First-principles data

rev-vdW-DF2 predicts that the reaction Mo(CH2CHCH2)Cp(CO)2* + H* → MoCp(CO)2* + CH3CHCH2* on Mo(321) precovered with 10.8 H per nm² (cell cross-section 1.67 nm^2) (remark: this method missed its lab check on clean surfaces' barriers; the clean surface's value is doubtful; the barrier may be too low, as DFT didn't follow the whole path; the clean surface was searched harder than the layer; the clean surface's cell may differ in width; it binds differently on the clean surface) has a ΔEa,app (covered − clean), with gas-phase reference states of 2.51 eV.
ωB97X-D3(BJ) predicts that the proton-transfer transition state of the gas-phase ligand exchange In(CH₃)₃ + HN(CH₃)₂ → In(N(CH₃)₂)(CH₃)₂ + CH₄ (along the singlet reaction coordinate) has an interatomic distance R(H-C) of the incipient bond of 1.41 Å and a Mayer bond order of the forming H-C bond of 0.54.
r²SCAN with semicore states gives a Ga atom (bonded to 5 O at 1.86 to 2.01 Å) in amorphous Ga₂O₃ (quenched sample no. 7, free of defects) (remark: such values missed their lab check; a learned potential made the glass) a ⁷¹Ga C_Q of -7.4 MHz.
ωB97M(2) with measured sublimation enthalpies gives the reaction Ru(dmpd)2(g) + 13 O3(g) → Ru(s) + 14 CO2(g) + 11 H2O(g) (dmpd: 2,4-dimethylpentadienyl) (remark: the same calculation in ωB97M-V missed its lab check) a reaction enthalpy ΔH at T = 298 K of -108.26 eV.
transition-state theory on HSE06-D3(BJ)//r²SCAN+rVV10 predicts that the reaction O-H* + O-Mg(EtCp)* → (O)2Mg* + EtCpH (later ligand exchange; following O-H* + Mg(EtCp)2 → O-Mg(EtCp)* + EtCpH; the grafted Mg is bonded to one O and one OH of the surface) on amorphous SiO2 with 4.1 OH per nm² (1.45 nm² cell) (remark: r2SCAN+rVV10 missed its lab check on barriers; one patch of a glass that a learned potential made; the products lie above the transition state) has a log10 of the unimolecular rate constant in s⁻¹ from the start of the path, 100 °C of 5.2, a log10 of the unimolecular rate constant in s⁻¹ from the start of the path, 200 °C of 6.8, a log10 of the unimolecular rate constant in s⁻¹ from the start of the path, 300 °C of 7.8 and a log10 of the unimolecular rate constant in s⁻¹ from the start of the path, 400 °C of 8.6.
rev-vdW-DF2 gives the reaction TiCpCl3* → TiCl3* + (Cp)* on Si-terminated C54-TiSi2(111) precovered with 8.8 Si per nm² (cell cross-section 1.36 nm^2) (remark: this method missed its lab check on clean surfaces' barriers) an Ea from the adsorbed reactant of 1.58 eV and an ETS relative to the gas-phase reactant of 1.00 eV.
G0W0@ωB97X-D3(BJ)//ωB97X-D3(BJ) gives gaseous IrCl3Br (name: bromotrichloroiridium) (remark: not checked against measurements; a ground state's spin is unsure) an EB of occupied level 7 (numbered from the HOMO, degenerate levels grouped) of 11.3 eV, an EB of occupied level 8 (numbered from the HOMO, degenerate levels grouped) of 11.3 eV, an EB of occupied level 9 (numbered from the HOMO, degenerate levels grouped) of 11.6 eV, an EB of occupied level 10 (numbered from the HOMO, degenerate levels grouped) of 11.7 eV, an EB of occupied level 11 (numbered from the HOMO, degenerate levels grouped) of 11.8 eV and an EB of occupied level 12 (numbered from the HOMO, degenerate levels grouped) of 12.1 eV.
TASK gives an O vacancy in the interfacial region between Al₂O₃ and the In-terminated InAs(001) substrate (3.2 Å into the amorphous Al2O3 from interface 2, the lower cation-terminated (001) face of InAs against Al2O3, at a site bonded to 3 Al) (remark: one site in one model; includes a wider rearrangement of the stack; a nearby site is lower; a lower state of another sort isn't counted; a lower structure may be missing; the same calculation in HSE06 missed its lab check) a U_eff = E(q+1) + E(q−1) − 2E(q) at q = +1 of -3.01 eV.
r²SCAN+rVV10 predicts that the reaction O-SnCl3* + H2O → O-SnCl2(OH)* + HCl (co-reactant's ligand exchange; following O-H* + SnCl4 → O-SnCl3* + HCl; the grafted Sn is bonded to one O and one OH of the surface) on hydroxylated wurtzite ZnO(0001) with 5.6 bridging OH/nm² (periodic surface cell, 1.08 nm²) (remark: this method missed its lab check on barriers; a higher saddle may lie on the way; the barrier may be largely the molecule's release from another site; the polar slab has an unscreened field; the saddle may be that of another motion) has a forward reaction barrier from the adsorbed state of 1.58 eV, a transition state energy with respect to the isolated reactants of 0.15 eV, a reverse activation barrier with an intermediate as starting state of 0.12 eV and an overall reaction barrier, maximum energy rise from any state to a subsequent state, including product desorption of 2.07 eV.
DFT (r2SCAN) predicts that an isolated 3.11 nm thick (0001) slab of Pt₂Al₃ (space group P-3m1, trigonal) (atomic layers: 30, termination: Al on Pt (both faces), unrelaxed first interlayer spacing: 0.97 Å, temperature: 300 K, current direction: [11-20]) (remark: not checked against measurements) has a conductance per unit width in the ballistic limit (Fermi energy shifted by -0.2 eV) of 20.4 G₀/nm, a conductance per unit width in the ballistic limit (Fermi energy shifted by -0.1 eV) of 19.9 G₀/nm, a conductance per unit width in the ballistic limit (Fermi energy shifted by +0.1 eV) of 18.1 G₀/nm and a conductance per unit width in the ballistic limit (Fermi energy shifted by +0.2 eV) of 16.9 G₀/nm.
r²SCAN ΔSCF on r²SCAN+rVV10 geometries predicts that a Br atom (bonded to Ti, and to 2 Rh of the surface; one of 2 alike) of intact adsorbed TiBr4 on pristine Rh(111) (1.01 nm⁻² coverage) (remark: not checked against measurements; partly dissociated, with a bond stretched by over 18%) has a Br 3d5/2 binding energy shift relative to Br bonded to Ti in gas-phase TiBr₄ (work function of the adsorbate-free surface added) of -1.86 eV, a Br 3d5/2 BE shift, initial-state part (adsorbate-free surface WF added, reference: Br bonded to Ti in gas-phase TiBr₄) of 0.71 eV and an electronic relaxation part of the work-function-corrected bromine 3d5/2 XPS shift vs. Br attached to Ti in TiBr₄ vapour (Φ of the adsorbate-free surface added) of -2.57 eV.
hybrid DFT (HSE06) gives an oxygen interstitial defect adjacent to phosphorus at the carbon position in 4H-SiC (4H polytype, charge 0, spin 1/2, on the quasi-cubic site of C, about C1 symmetry, nucleus: C with 4 Si at 1.84 to 1.89 Å, 1.87 Å from the atom with the most spin) (remark: this charge is never the stable one; probably depends on the cell's size; sensitive to the k-mesh) a spin-up minus spin-down electron count in the atom's Voronoi cell of 0.024 electrons, a net s-electron spin within the atom's projector augmented-wave sphere of 0.007 electrons and a net p-electron spin within the atom's projector augmented-wave sphere of 0.001 electrons.
ωB97M-V//r²SCAN+rVV10 predicts that the reaction As4(g) → As4* (adsorption of a growth species) on bare (111)B face of InAs reconstructed with 2×2 periodicity (periodic surface cell, 1.92 nm²) (remark: not checked against measurements) has an adsorption energy E(surface + adsorbate) − E(surface) − E(free adsorbate) of -0.63 eV.
r²SCAN molecular dynamics predicts that the recoil ejection of Cl from the surface of non-crystalline InGaZnO₄ with OH, rearranged, then with added HCl at an areal density of 3.4 nm⁻² (chlorine at the very top of the slab, attached through 1 Cl–Zn bond, recoiling perpendicularly outward, 0 K, 1.16 nm² cell) (remark: not checked against measurements; the fragment may still share charge with the slab where its flight was stopped; a learned potential made the glass; from the kinematics of one elastic head-on hit from behind, so not a sputtering threshold) has a minimum He projectile energy E_min for the threshold recoil of 15.2 eV, a minimum Ne projectile energy E_min for the threshold recoil of 6.01 eV, a minimum Ar projectile energy E_min for the threshold recoil of 5.58 eV, a minimum Kr projectile energy E_min for the threshold recoil of 6.65 eV, a minimum Xe projectile energy E_min for the threshold recoil of 8.30 eV and an electron energy at which the maximum energy transfer T_max equals the threshold recoil energy of 83.1 keV.
DFT-PBEsol predicts that a gold interstitial defect in zinc-blende AlAs (at the global minimum of its migration energy profile) (remark: a rival form or path lies close; not checked against measurements) has a lowest diagonal component of the elastic dipole tensor in its principal axes, for charge state +1 and a Fermi level at the valence band edge (positive if it swells the crystal) of 7.2 eV, an elastic dipole tensor, middle principal component, q = +1, EF at VBM, positive if the defect expands the lattice of 8.7 eV and a P_max(q = +1, EF = E_VBM), largest eigenvalue of the elastic dipole tensor (positive = expansion) of 8.7 eV.
RPBE//rev-vdW-DF2 predicts that the reaction Al(CH3)3I* + ZrI3* → Al(CH3)2I* + Zr(CH3)I3* on Al-terminated D023-ZrAl3(110) (remark: an adsorbate has partly split; the saddle is only one stage's, and another may be higher; the barrier may be too low, as DFT didn't follow the whole path; DFT didn't follow the whole path) has an activation barrier from reactants adsorbed at infinite separation of 0.72 eV.
PBE0-D3(BJ)/SMD//B3LYP-D4 with 12 explicit outer waters gives the displacement of 4 H₂O from aqueous [Co(H₂O)₆]²⁺ by C₆H₆NO₆³⁻ to form [Co(C₆H₆NO₆)(H₂O)₂]⁻ (ligand, in any protonation state: nitrilotriacetate) (remark: the same calculation in ωB97M-V/SMD missed its lab check; the method's mean absolute error on like measurements is 3.3 log units) a log10 K_assoc at T = 25 °C of 20.3.
r²SCAN with spin–orbit coupling gives ReCoB (space group Pnma, orthorhombic) (remark: not checked against measurements; the lattice has imaginary phonons at 295 K in one or more functionals) an AFS (sum of spin-up and spin-down) of 19.3 Å⁻², a Fermi velocity averaged over the Fermi surface of 2.06 ×10⁵ m/s and a N(EF) of 0.631 states/(eV atom).
hybrid DFT (HSE06) gives a regular La-O bond near the interface of amorphous La2O3 on amorphous SiO2 (0.1 Å into the amorphous SiO2 from interface 1, total charge 0, reaction: La-O + H2O → La-OH + H-O) (remark: one path at one site in one model; the bonds that change differ from those named; not checked against measurements) a relative energy of the initial state (zero: separated neutral site and H₂O gas molecule) of -0.51 eV, an energy of the transition state with respect to the neutral site plus free H₂O of 2.27 eV and an energy of the final state with respect to the neutral site plus free H₂O of 2.06 eV.
HSE06 on r²SCAN geometries predicts that an O atom (bonded to 2 In and 1 Ga; 2.68 Å from the defect) at an O vacancy holding one H (charge +1; as H on metal; the missing O was bonded to 3 In and 1 Ga; nearest metals Ga at 1.9 Å, In at 2.3 Å, In at 2.6 Å, In at 2.7 Å and Ga at 3.6 Å) in amorphous indium-gallium oxide (1:1 In:Ga) (remark: such values missed their lab check; a learned potential made the glass) has an oxygen-17 quadrupolar coupling C_Q of 5.53 MHz.
DD-PBE0 on HSE06 geometries predicts that magnesium at the aluminum position adjacent to hafnium at the aluminum position in theta-Al₂O₃ (space group C2/m, monoclinic) (charge -1, spin 1/2, on the Al site with 6 O at a mean 1.93 Å and the Al site with 6 O at a mean 1.93 Å, about C1 symmetry, nucleus: Al with 6 O at 1.80 to 1.98 Å, 3.06 Å from the atom with the most spin) (remark: the isotropic part lacks core polarization) has an a_iso(²⁷Al) of 61.6 MHz and a b(²⁷Al) = (A∥ − A_iso)/2 of 1.70 MHz.
PBEsol on HSE06 geometries gives sulfur at the nitrogen position adjacent to lithium at the gallium position in wurtzite GaN (space group P6₃mc, hexagonal) (charge 0, spin 1/2, about Cs symmetry, nucleus: Ga with 4 N at 1.94 to 1.96 Å, 3.51 Å from the atom with the most spin, mean of 2 alike) (remark: the isotropic part lacks core polarization) a ⁶⁹Ga isotropic hyperfine coupling of -8.37 MHz and a ⁶⁹Ga anisotropic hyperfine parameter b (A∥ = a + 2b) of 0.27 MHz.
PBEsol on r²SCAN geometries gives iridium diffusing by the vacancy mechanism in RuSi (space group Pm-3m, cubic) (substituting for Ru, as a complex with a vacant Ru site) (remark: the same calculation in r2SCAN missed its lab check; an upper bound) a Q at fixed vacancy concentration of 3.87 eV.
HSE06-D3(BJ)//r²SCAN+rVV10 gives the reaction H(g) + F* → HF(g) (abstraction by a radical) at a surface C atom on diamond (111) (H-terminated apart from the reacting site) (neighbouring C atom carrying H, lateral cell area 0.88 nm²) (remark: r2SCAN+rVV10 missed its lab check on barriers) a forward reaction barrier from the adsorbed state of 0.92 eV, a transition state energy with respect to the isolated reactants of 0.90 eV, a reverse barrier height with respect to the products in their adsorbed state of 1.81 eV and an overall reaction barrier, maximum energy rise from any state to a subsequent state, including product desorption of 0.92 eV.